Calculated properties

crystal  symmetry  method  result
Pb3S2Se  P-3m1  PBEsol  elastic constant C33 82.57 GPa; elastic constant C44 49.73 GPa; Poisson's ratio (Hill) 0.266; isotropic aggregate V_P 3.546 km/s; transverse wave speed c_T in a polycrystalline solid 2.002 km/s; Debye characteristic temperature from elastic data 222.1 K
ScLaO3  R32  PBEsol  directional harmonic mean hole mass ⟨1/m_h*⟩⁻¹ 1.429 m_e